DFT results

With HSE06 with spin–orbit coupling, we obtain for electron carriers in tetragonal scheelite bismuth vanadate a Seebeck coefficient at 600 K (doping 1e+18 per cm³) of -752 μV/K, a Seebeck coefficient at 600 K (doping 1e+19 per cm³) of -554 μV/K, a Seebeck coefficient at 600 K (doping 1e+20 per cm³) of -356 μV/K and a Seebeck coefficient at 600 K (doping 1e+21 per cm³) of -162 μV/K.
With r²SCAN with spin–orbit coupling, we obtain for electron carriers in strontium orthogermanate (Sr2GeO4) (space group P21/c, no. 14) a Seebeck coefficient at 600 K (doping 1e+18 per cm³) of -469 μV/K, a Seebeck coefficient at 600 K (doping 1e+19 per cm³) of -274 μV/K and a Seebeck coefficient at 600 K (doping 1e+20 per cm³) of -107 μV/K.
Calculations on p-type conduction in Hf7TiO16 (space group P-1, no. 2) with HSE06 yield a Seebeck coefficient at 600 K (doping 1e+18 per cm³) of 738 μV/K, a Seebeck coefficient at 600 K (doping 1e+19 per cm³) of 540 μV/K, a Seebeck coefficient at 600 K (doping 1e+20 per cm³) of 342 μV/K and a Seebeck coefficient at 600 K (doping 1e+21 per cm³) of 144 μV/K.
Calculations on electron carriers in bismuth indate (BiInO3) (space group R3c, no. 161) with r²SCAN with spin–orbit coupling yield a Seebeck coefficient at 600 K (doping 1e+18 per cm³) of -728 μV/K, a Seebeck coefficient at 600 K (doping 1e+19 per cm³) of -530 μV/K, a Seebeck coefficient at 600 K (doping 1e+20 per cm³) of -333 μV/K and a Seebeck coefficient at 600 K (doping 1e+21 per cm³) of -145 μV/K.
Calculations on p-type conduction in ScSi4B18C (space group C2/m, no. 12) with r²SCAN with spin–orbit coupling (remark: The undoped crystal's own electrons and holes change the coefficient by 10 μV/K or more up to 10¹⁸ per cm³ at 900 K, and the second set's often at heavier doping and lower temperature too. Those values hang on the gap, and on giving electrons and holes the same relaxation time. r2SCAN usually makes a gap too narrow) yield a Seebeck coefficient at 600 K (doping 1e+18 per cm³) of 687 μV/K, a Seebeck coefficient at 600 K (doping 1e+19 per cm³) of 489 μV/K, a Seebeck coefficient at 600 K (doping 1e+20 per cm³) of 295 μV/K and a Seebeck coefficient at 600 K (doping 1e+21 per cm³) of 117 μV/K.
Calculations on holes in HoAsO4 (space group I41/amd) with HSE06 yield a Seebeck coefficient at 600 K (doping 1e+18 per cm³) of 838 μV/K, a Seebeck coefficient at 600 K (doping 1e+19 per cm³) of 640 μV/K, a Seebeck coefficient at 600 K (doping 1e+20 per cm³) of 442 μV/K and a Seebeck coefficient at 600 K (doping 1e+21 per cm³) of 247 μV/K.
With r²SCAN with spin–orbit coupling, we obtain for holes in Na3Ca2TaO6 (space group Fddd) a Seebeck coefficient at 600 K (doping 1e+18 per cm³) of 824 μV/K, a Seebeck coefficient at 600 K (doping 1e+19 per cm³) of 626 μV/K, a Seebeck coefficient at 600 K (doping 1e+20 per cm³) of 428 μV/K and a Seebeck coefficient at 600 K (doping 1e+21 per cm³) of 232 μV/K.
With HSE06 with spin–orbit coupling, we obtain for p-type conduction in BaYSe2F (space group P4/mmm, no. 123) a Seebeck coefficient at 600 K (doping 1e+18 per cm³) of 530 μV/K, a Seebeck coefficient at 600 K (doping 1e+19 per cm³) of 335 μV/K, a Seebeck coefficient at 600 K (doping 1e+20 per cm³) of 165 μV/K and a Seebeck coefficient at 600 K (doping 1e+21 per cm³) of 92 μV/K.
Calculations on electron carriers in RbZn4(BO3)3 (space group P2/c, no. 13) with r²SCAN with spin–orbit coupling yield a Seebeck coefficient at 600 K (doping 1e+18 per cm³) of -488 μV/K, a Seebeck coefficient at 600 K (doping 1e+19 per cm³) of -292 μV/K and a Seebeck coefficient at 600 K (doping 1e+20 per cm³) of -120 μV/K.
With HSE06 with spin–orbit coupling, we obtain for p-type conduction in silica (SiO2) (space group P6322, no. 182) a Seebeck coefficient at 600 K (doping 1e+18 per cm³) of 792 μV/K, a Seebeck coefficient at 600 K (doping 1e+19 per cm³) of 594 μV/K, a Seebeck coefficient at 600 K (doping 1e+20 per cm³) of 397 μV/K and a Seebeck coefficient at 600 K (doping 1e+21 per cm³) of 205 μV/K.
With HSE06 with spin–orbit coupling, we obtain for p-type conduction in Na2CuAs (space group Cmcm, no. 63) a Seebeck coefficient at 600 K (doping 1e+18 per cm³) of 565 μV/K, a Seebeck coefficient at 600 K (doping 1e+19 per cm³) of 370 μV/K, a Seebeck coefficient at 600 K (doping 1e+20 per cm³) of 202 μV/K and a Seebeck coefficient at 600 K (doping 1e+21 per cm³) of 98 μV/K.
Calculations on p-type conduction in elpasolite Rb2NaYF6 (space group Fm-3m, no. 225) with HSE06 with spin–orbit coupling (remark: The holes are so heavy that they may hop rather than move in bands, which the calculation assumes) yield a Seebeck coefficient at 600 K (doping 1e+18 per cm³) of 875 μV/K, a Seebeck coefficient at 600 K (doping 1e+19 per cm³) of 677 μV/K, a Seebeck coefficient at 600 K (doping 1e+20 per cm³) of 478 μV/K and a Seebeck coefficient at 600 K (doping 1e+21 per cm³) of 279 μV/K.
With r²SCAN with spin–orbit coupling, we obtain for p-type conduction in Ba3Sc4O9 (space group R-3m, no. 166) a Seebeck coefficient at 600 K (doping 1e+18 per cm³) of 679 μV/K, a Seebeck coefficient at 600 K (doping 1e+19 per cm³) of 482 μV/K, a Seebeck coefficient at 600 K (doping 1e+20 per cm³) of 293 μV/K and a Seebeck coefficient at 600 K (doping 1e+21 per cm³) of 156 μV/K.
Calculations on electrons in Cu2MgO4 (space group I41/a) with r²SCAN with spin–orbit coupling (remark: The undoped crystal's own electrons and holes change the coefficient by 10 μV/K or more up to 10¹⁹ per cm³ at 900 K, and the second set's often at heavier doping and lower temperature too. Those values hang on the gap, and on giving electrons and holes the same relaxation time. r2SCAN usually makes a gap too narrow) yield a Seebeck coefficient at 600 K (doping 1e+18 per cm³) of -669 μV/K, a Seebeck coefficient at 600 K (doping 1e+19 per cm³) of -477 μV/K, a Seebeck coefficient at 600 K (doping 1e+20 per cm³) of -281 μV/K and a Seebeck coefficient at 600 K (doping 1e+21 per cm³) of -108 μV/K.
With r²SCAN with spin–orbit coupling, we obtain for p-type conduction in marcasite iron ditelluride (remark: The undoped crystal's own electrons and holes change the coefficient by 10 μV/K or more up to 10¹⁹ per cm³ at 600 K and up to 10²⁰ at 900 K, and the second set's often at heavier doping and lower temperature too. Those values hang on the gap, and on giving electrons and holes the same relaxation time. r2SCAN usually makes a gap too narrow) a Seebeck coefficient at 600 K (doping 1e+18 per cm³) of 240 μV/K, a Seebeck coefficient at 600 K (doping 1e+19 per cm³) of 328 μV/K, a Seebeck coefficient at 600 K (doping 1e+20 per cm³) of 171 μV/K and a Seebeck coefficient at 600 K (doping 1e+21 per cm³) of 65 μV/K.
With HSE06 with spin–orbit coupling, we obtain for p-type conduction in MgHgS2 (space group P3m1, no. 156) a Seebeck coefficient at 600 K (doping 1e+18 per cm³) of 674 μV/K, a Seebeck coefficient at 600 K (doping 1e+19 per cm³) of 476 μV/K, a Seebeck coefficient at 600 K (doping 1e+20 per cm³) of 280 μV/K and a Seebeck coefficient at 600 K (doping 1e+21 per cm³) of 101 μV/K.
With HSE06 with spin–orbit coupling, we obtain for p-type conduction in CaZn(SO4)2 (space group C2/m, no. 12) a Seebeck coefficient at 600 K (doping 1e+18 per cm³) of 780 μV/K, a Seebeck coefficient at 600 K (doping 1e+19 per cm³) of 581 μV/K, a Seebeck coefficient at 600 K (doping 1e+20 per cm³) of 386 μV/K and a Seebeck coefficient at 600 K (doping 1e+21 per cm³) of 208 μV/K.
Calculations on p-type conduction in YLF (LiYF4) (space group I41/a, no. 88) with r²SCAN with spin–orbit coupling (remark: The holes are so heavy that they may hop rather than move in bands, which the calculation assumes) yield a Seebeck coefficient at 600 K (doping 1e+18 per cm³) of 912 μV/K, a Seebeck coefficient at 600 K (doping 1e+19 per cm³) of 714 μV/K, a Seebeck coefficient at 600 K (doping 1e+20 per cm³) of 515 μV/K and a Seebeck coefficient at 600 K (doping 1e+21 per cm³) of 316 μV/K.
With r²SCAN with spin–orbit coupling, we obtain for p-type conduction in barium hexafluoroplatinate (BaPtF6) (space group R-3m, no. 166) (remark: The holes are so heavy that they may hop rather than move in bands, which the calculation assumes) a Seebeck coefficient at 600 K (doping 1e+18 per cm³) of 834 μV/K, a Seebeck coefficient at 600 K (doping 1e+19 per cm³) of 636 μV/K, a Seebeck coefficient at 600 K (doping 1e+20 per cm³) of 437 μV/K and a Seebeck coefficient at 600 K (doping 1e+21 per cm³) of 234 μV/K.
Calculations on electron carriers in Cu3NbO4 (space group I-42m, no. 121) with HSE06 with spin–orbit coupling yield a Seebeck coefficient at 600 K (doping 1e+18 per cm³) of -498 μV/K, a Seebeck coefficient at 600 K (doping 1e+19 per cm³) of -302 μV/K and a Seebeck coefficient at 600 K (doping 1e+20 per cm³) of -126 μV/K.
Calculations on electron carriers in Bi3GaO6 (space group Cmc21, no. 36) with r²SCAN with spin–orbit coupling yield a Seebeck coefficient at 600 K (doping 1e+18 per cm³) of -638 μV/K, a Seebeck coefficient at 600 K (doping 1e+19 per cm³) of -440 μV/K, a Seebeck coefficient at 600 K (doping 1e+20 per cm³) of -249 μV/K and a Seebeck coefficient at 600 K (doping 1e+21 per cm³) of -86 μV/K.
With r²SCAN with spin–orbit coupling, we obtain for electron carriers in GeRuSe (space group Pmn21, no. 31) (remark: The undoped crystal's own electrons and holes change the coefficient by 10 μV/K or more up to 10¹⁸ per cm³ at 600 K and up to 10¹⁹ at 900 K, and the second set's often at heavier doping and lower temperature too. Those values hang on the gap, and on giving electrons and holes the same relaxation time. r2SCAN usually makes a gap too narrow. HSE06 gives these bands a gap of 1.10 eV) a Seebeck coefficient at 600 K (doping 1e+18 per cm³) of -528 μV/K, a Seebeck coefficient at 600 K (doping 1e+19 per cm³) of -442 μV/K, a Seebeck coefficient at 600 K (doping 1e+20 per cm³) of -253 μV/K and a Seebeck coefficient at 600 K (doping 1e+21 per cm³) of -100 μV/K.
Calculations on p-type conduction in K3ScV2O8 (space group P-3m1, no. 164) with HSE06 with spin–orbit coupling yield a Seebeck coefficient at 600 K (doping 1e+18 per cm³) of 816 μV/K, a Seebeck coefficient at 600 K (doping 1e+19 per cm³) of 618 μV/K, a Seebeck coefficient at 600 K (doping 1e+20 per cm³) of 420 μV/K and a Seebeck coefficient at 600 K (doping 1e+21 per cm³) of 222 μV/K.
With HSE06, we obtain for p-type conduction in SmBi2O4I (space group P4/mmm, no. 123) a Seebeck coefficient at 600 K (doping 1e+18 per cm³) of 677 μV/K, a Seebeck coefficient at 600 K (doping 1e+19 per cm³) of 478 μV/K, a Seebeck coefficient at 600 K (doping 1e+20 per cm³) of 282 μV/K and a Seebeck coefficient at 600 K (doping 1e+21 per cm³) of 110 μV/K.